Simulation summary

Ti4InGeN2 [P-6m2, #187], (11-20) facet, 7.6 Å slab | vdW-DF3-opt1 | density of states within about 0.2 eV of the Fermi energy 0.597 states/eV per atom
PtAg [P-3m1, #164], (0001) facet, 9.5 Å slab | HSE | density of states within about 0.2 eV of the Fermi energy 0.422 states/eV per atom
Fe2Ni7 [P-31m, #162] | BEEF-vdW | density of states within about 0.2 eV of the Fermi energy 0.982 states/eV per atom | degree of spin polarisation around EF -69.80 % | maximum spin magnetic moment on a single atom 2.671 μ_B
Cr2Rh2C [R-3m, #166] | r²SCAN | density of states within about 0.2 eV of the Fermi energy 0.842 states/eV per atom
Ti2ZnGe3, (110)-cut slab, ~8 Å thick, indexed on the ordered crystal's axes, outermost Ti replaced by Zr | r²SCAN | density of states within about 0.2 eV of the Fermi energy 0.446 states/eV per atom
Ta5Mo [P-3m1, #164], (10-10) facet, 15.9 Å slab | r²SCAN | density of states within about 0.2 eV of the Fermi energy 1.135 states/eV per atom
PtV2Se6 [C2/m, #12], atomically thin sheet, 2 ML | r²SCAN | density of states within about 0.2 eV of the Fermi energy 0.330 states/eV per atom | degree of spin polarisation around EF 50.49 % | maximum spin magnetic moment on a single atom 1.359 μ_B
CrMn2Ga [P4/mmm, #123], (110) facet, 4.0 Å slab | r²SCAN | density of states within about 0.2 eV of the Fermi energy 0.661 states/eV per atom | degree of spin polarisation around EF -26.97 % | maximum spin magnetic moment on a single atom 4.139 μ_B
LuAgSn, (10-10)-cut slab, ~8 Å thick, outermost Ag replaced by Cu | r²SCAN | density of states within about 0.2 eV of the Fermi energy 0.558 states/eV per atom
MgZrNi2 [Fm-3m, #225], (110) facet, 6.6 Å slab | BEEF-vdW | density of states within about 0.2 eV of the Fermi energy 0.751 states/eV per atom
Mg5In2Ga [I4/mmm, #139] | HSE | density of states within about 0.2 eV of the Fermi energy 0.355 states/eV per atom
ZrPd4Zn5 [P4/mmm] | HSE12s | density of states within about 0.2 eV of the Fermi energy 0.322 states/eV per atom
Zr2ZnAl, (010)-cut slab, with a thickness of about 8 Å, orientation given in the ordered crystal's own axes | optB88-vdW | density of states within about 0.2 eV of the Fermi energy 1.267 states/eV per atom
MnAu8Cu2, (110)-cut slab, ~8 Å thick, indexed on the ordered crystal's axes, outermost Au replaced by Hg | r²SCAN | density of states within about 0.2 eV of the Fermi energy 0.351 states/eV per atom | maximum spin magnetic moment on a single atom 4.418 μ_B
Ba3Pd2Ga2 [Immm, #71], (100) facet, 8.7 Å slab | r2SCAN+SOC | density of states within about 0.2 eV of the Fermi energy 0.731 states/eV per atom
TiAu2Zn2 [Cmcm] | BEEF-vdW | density of states within about 0.2 eV of the Fermi energy 0.465 states/eV per atom
Zr2Ni2Au [P4/mbm, #127], (101) facet, 10.4 Å slab | HSE12s | density of states within about 0.2 eV of the Fermi energy 0.550 states/eV per atom
Ti2W2CN [I-4m2], (100) surface, 4.2 Å film | r²SCAN | density of states within about 0.2 eV of the Fermi energy 0.639 states/eV per atom
Y2PdAuAl4 [Amm2, #38], (010) facet, 4.3 Å slab | SCAN+rVV10 | density of states within about 0.2 eV of the Fermi energy 0.703 states/eV per atom
Y2ZnSn [P21/m], (010) surface, 4.2 Å film | HSE | density of states within about 0.2 eV of the Fermi energy 0.930 states/eV per atom
Ti2Pt2Pd [P4/mbm] | r2SCAN+SOC | density of states within about 0.2 eV of the Fermi energy 0.567 states/eV per atom
Cu4Al [P-3m1, #164], (0001) facet, 20.3 Å slab | GGA-PBEsol | density of states within about 0.2 eV of the Fermi energy 0.374 states/eV per atom
Y5HfP6 [C2/m], (010) surface, 11.7 Å film | r²SCAN | density of states within about 0.2 eV of the Fermi energy 0.207 states/eV per atom
Ti5Mn4Co [P4/mmm, #123], (110) facet, 6.2 Å slab | GGA-PBEsol (remark: doubtful) | density of states within about 0.2 eV of the Fermi energy 1.125 states/eV per atom | degree of spin polarisation around EF -42.23 % | maximum spin magnetic moment on a single atom 2.079 μ_B
NbNi2 [Cmcm, #63] | LDA | density of states within about 0.2 eV of the Fermi energy 0.717 states/eV per atom
Sr2CaAu [Pnma], (010) surface, 15.5 Å film | HSE | density of states within about 0.2 eV of the Fermi energy 0.775 states/eV per atom
ordered Sn0.5Ge3.5C [I-4m2, #119], (100) facet, 5.6 Å slab | HSE (remark: doubtful: the cells may differ in a second way, such as a distortion that only some of them made, so their differences needn't come from the stated change) | density of states within about 0.2 eV of the Fermi energy 0.280 states/eV per atom
Nb5Ge [Cmmm, #65] | r²SCAN | density of states within about 0.2 eV of the Fermi energy 0.753 states/eV per atom
Zr2CuZn6, (0001)-cut slab, ~11 Å thick, indexed on the ordered crystal's axes, outermost Zn replaced by Mg | r²SCAN | density of states within about 0.2 eV of the Fermi energy 0.824 states/eV per atom
CoNi2, (0001)-cut slab, ~12 Å slab cut parallel to the {111} planes of the cubic parent structure | r²SCAN | density of states within about 0.2 eV of the Fermi energy 0.963 states/eV per atom | degree of spin polarisation around EF -70.12 % | maximum spin magnetic moment on a single atom 1.926 μ_B
Ta2Ni3 [P4/nmm, #129], (100) facet, 4.7 Å slab | HSEsol | density of states within about 0.2 eV of the Fermi energy 0.692 states/eV per atom
Rh2ZnGe [P4/mmm, #123] | r²SCAN | density of states within about 0.2 eV of the Fermi energy 0.366 states/eV per atom | ⟨vF⟩ 4.729 10⁵ m/s